Calculated properties

compound & space group & system & theory & remark & result \\
\hline
IGZO & No. 10 & Zn vacancy neighboring a Mg dopant on a Zn site, Ga and Zn ordered in rows, charge -1, spin 1/2, about C1 symmetry, nucleus: O with 3 In at 2.09 to 2.10 Å, 3.08 Å from the atom with the most spin & HSE06 & this charge is never the stable one & net p spin on the atom (in its PAW sphere) 0.029 electrons \\
monoclinic HfO2 & P21/c & interstitial F, net spin 1 μB at charge 0 and 0 μB at charge -1, in a metastable form at charge 0 & DD-r²SCAN & - & transition level above valence band (0/-1) 1.71 eV; transition level below conduction band (0/-1) 4.87 eV \\